Task: estimate the HSE06 (relaxed in HSE06) result for F_O in amorphous In-Ga oxide (In:Ga = 2:1) (remark: a learned potential made the glass; not checked against measurements; the sites that gave a value needn't be typical; some of the neutral vacancies are shallow in r2SCAN, and may ionise in a larger cell).
Answer: standard deviation over sites of the Fermi level, counted upwards from the conduction band minimum, at which the ion takes two electrons and parts into a neutral O vacancy and a distant ion (charge +1) 0.14 eV

Q: What does HSE06 (relaxed in HSE06) give for Cl_O in amorphous Ga-Zn oxide (Ga:Zn = 1:1) (remark: a learned potential made the glass; not checked against measurements)?
A: The standard deviation over sites of the Fermi level, counted upwards from the conduction band minimum, at which the ion takes two electrons and parts into a neutral O vacancy and a distant ion (charge +1) is 0.38 eV.